At the HSE06 hybrid DFT level, a silicon-site vacancy in β-Si₃N₄ (charge -1, spin 1/2, about C1 symmetry, nucleus: N with 1 N at 1.50 Å and 2 Si at 1.73 to 1.77 Å, part of the defect, 4.01 Å from the atom with the most spin) shows a ¹⁴N isotropic hyperfine coupling constant of -0.18 MHz, a ¹⁴N anisotropic hyperfine constant b (A∥ = a + 2b) of 0.09 MHz, a ¹⁴N nuclear quadrupole coupling constant of 6.91 MHz, an asymmetry parameter η of 0.81 and a Voronoi spin population of the atom of 0.000 electrons.
According to r²SCAN+rVV10, one Ir atom on defect-free freestanding single-layer 1H-MoSe₂ (at its deepest site) has an out-of-plane distance from the center plane of the sheet of 1.34 angstrom, an atoms-in-molecules (AIM) charge on Ir of -0.33 e, a Hirshfeld spin population of Ir, N↑ − N↓ of 0.24 μB, a total spin moment of the cell of 1 μB, a shortest Ir–Mo interatomic distance of 2.22 angstrom and a shortest Ir–Se interatomic distance of 2.35 angstrom.
According to LAK on r²SCAN geometries, a Zn atom (bonded to 4 O; to 3 O without the defect; 2.69 Å from the defect) at interstitial H (charge +1; as a hydroxyl; nearest metals Ga at 2.5 Å, Zn at 2.5 Å, Zn at 2.7 Å, Ga at 2.7 Å and Ga at 2.8 Å) in amorphous InGaZnO4 (remark: such values missed their lab check; a learned potential made the glass; includes a lasting rearrangement of the glass) has a ⁶⁷Zn NQCC (C_Q) of 42.8 MHz.
At the r2SCAN meta-GGA level, o-HfO₂ (Pca2₁, polar) ((011) film at -1% biaxial strain, single domain, axis 1 the long one and 3 along the polarization as counted from fluorite) (remark: not checked against measurements) shows a stiffness matrix element C11 of 431 GPa, a stiffness matrix element C22 of 435 GPa, a stiffness matrix element C33 of 421 GPa, a stiffness matrix element C23 of 143 GPa, a stiffness matrix element C13 of 130 GPa and a stiffness matrix element C12 of 169 GPa.
At the PBEsol on r²SCAN geometries level, N_Te at the (111) intrinsic stacking fault in CdTe (F4̄3m, #216) (charge -1) (remark: not checked against measurements) shows a dopant segregation energy at the site closest to the fault plane, taken from the side of the polar fault with the lower dopant energy, negative values meaning segregation is favored of 0.032 eV and a dopant segregation energy at the most favorable site near the fault, taken from the side of the polar fault with the lower dopant energy, negative values meaning segregation is favored of 0.017 eV.
At the GGA-PBEsol level, randomly distributed C vacancies in TiC (Fm3̄m, #225) (12.0 per 100 lattice sites, or 24% of the C sites) shows a typical nearest-neighbour C–C separation of 3.01 angstrom, a typical distance d(C–Ti) to the closest Ti atom of 2.06 angstrom and a typical nearest-neighbour Ti–Ti separation of 2.93 angstrom.
According to optB88-vdW//rev-vdW-DF2, the reaction CH3C(CH2)CH2* + O* → tmm* + OH* on Mo(111) (tmm: trimethylenemethane) (remark: the same calculation in rev-vdW-DF2 missed its lab check) has a reaction barrier referenced to the separately adsorbed reactants of 0.86 eV.
According to transition-state theory on rev-vdW-DF2//r²SCAN+rVV10, the reaction O-H* + Hf(MeCp)2Me(OMe) → O-Hf(MeCp)2(OMe)* + CH4 (Hf(MeCp)2Me(OMe) = methoxo(methyl)bis(methylcyclopentadienyl)hafnium) on amorphous MoO3 with 4.1 OH per nm² (a model of molybdenum's native oxide) (1.46 nm² cell, gas at 10 Pa) (remark: this method missed its lab check on sticking probabilities; a lower, reacted state exists; an electron probably moves on adsorption; an upper limit; from a constrained structure, not a true saddle; one patch of a glass that a learned potential made; with estimated vibrations) has a log10(r_net / s⁻¹) per site at 150 °C, competing reactions neglected of -2.4, a log10(r_net / s⁻¹) per site at 250 °C, competing reactions neglected of -2.8, a log10(r_net / s⁻¹) per site at 350 °C, competing reactions neglected of -3.0 and a log10(r_net / s⁻¹) per site at 450 °C, competing reactions neglected of -3.1.
At the a collision-limit estimate on PBE0-D3(BJ) level, the gas-phase reaction Ta(NtBu)(NH2)3 → Ta(NtBu)(NH2)2 + NH2 (remark: not checked against measurements) shows a log10 of the upper limit to the high-pressure-limit rate constant (s⁻¹) at 200 °C of -27.1, a log10 of the upper limit to the high-pressure-limit rate constant (s⁻¹) at 300 °C of -19.1 and a log10 of the upper limit to the high-pressure-limit rate constant (s⁻¹) at 400 °C of -13.5.
According to r2SCAN meta-GGA, interstitial H near the interface of amorphous Al2O3 on β-Ga2O3(-201) (1.2 Å into the amorphous Al2O3 from interface 2, bonded to 1 O at charge +1, bonded to 1 Ga at charge -1) (remark: one site in one model; shallow levels aren't counted) has a stable charge across the gap of β-Ga2O3 of 1 e.
According to HSE06 hybrid DFT, substitutional F on the O site in amorphous In-Zn-O (In:Zn = 1:3) (at an O site originally bonded to Zn at 1.93 Å, Zn at 2.02 Å, Zn at 2.03 Å, In at 2.11 Å, Fermi level at the conduction band minimum, against ½F2 and ½O2) (remark: a learned potential made the glass; not checked against measurements; one site in one model; in a larger cell the conduction band may take its electrons) has a defect formation energy, q = -1 of 0.85 eV.
According to ωB97M-V/SMD//B3LYP-D4, the Si(NHSiH₃)₂F-NHSiH₃ + H2O reaction in aqueous solution (H₂PO₄⁻-assisted Si–N cleavage, silicon nitride cluster model) (3 further explicit waters, etchant at 1 mol/L, associative path) (remark: this method missed its lab check) has an electronic energy of the entrance-channel complex relative to the separated-reactant asymptote of -25.8 kJ/mol, a ΔE_elec of TS1 (Si-O formation) vs. separated reactants of -14.4 kJ/mol, an electronic energy of the first intermediate (adduct) relative to the separated reactants of -41.2 kJ/mol, an electronic energy ΔE of the second TS (transfer of H) measured from the separated reactants of -23.3 kJ/mol, an INT2 (adduct) electronic energy relative to infinitely separated reactants of -29.0 kJ/mol and an E_elec(TS3, H transfer) − ΣE_elec(isolated reactants) of -19.2 kJ/mol.
According to HSE06 on r²SCAN+rVV10 geometries, ZnO (wurtzite), Mg content 16.7% of cation sites ((0001) film at +1% biaxial strain, one quasi-random Zn40Mg8O48 cell, lowest unconstrained path found for polarization reversal in 48 formula units) has a computed band gap E_g (at the transition state) of 2.97 eV.
At the transition-state theory on optB88-vdW//r²SCAN+rVV10 level, tetrakis(dimethylamido)hafnium adsorbed on a full inhibitor layer of 2,2,6,6-tetramethyl-3,5-heptanedione (enol) (bound by Hthd → C11H19O2* + ½ H2; 1.9 per nm²) on clean Ru(0001) surface (1.57 nm² cell) (remark: not checked against measurements; with estimated vibrations) shows a common logarithm of k_des in s⁻¹ for the molecularly adsorbed species leaving intact at 150 °C of 10.0, a common logarithm of k_des in s⁻¹ for the molecularly adsorbed species leaving intact at 250 °C of 11.8 and a common logarithm of k_des in s⁻¹ for the molecularly adsorbed species leaving intact at 350 °C of 12.9.
At the harmonic transition-state theory on rev-vdW-DF2 level, the formation of Mo* and Br* from MoBr* on Si-terminated tetragonal MoSi₂(112) precovered with 12.1 × 10¹⁴ O atoms/cm² (1.24 nm² cell) (remark: this method missed its lab check on clean surfaces' barriers; the surface itself rearranges; the layer rearranges into a higher form than its reference, and a lower one may exist; the layer has a lower arrangement that the search missed; may include a further rebuilding of the surface) shows a log10 of the rate constant of the forward reaction in s⁻¹ at 200 °C of 10.0, a log10 of the rate constant of the forward reaction in s⁻¹ at 300 °C of 10.4 and a log10 of the rate constant of the forward reaction in s⁻¹ at 400 °C of 10.7.
According to r²SCAN-D4//ωB97X-D3(BJ), the gas-phase dissociation ZnCl(OiPr) → Zn(OiPr) + Cl (remark: not checked against measurements) has a BDE(0 K) of 4.44 eV.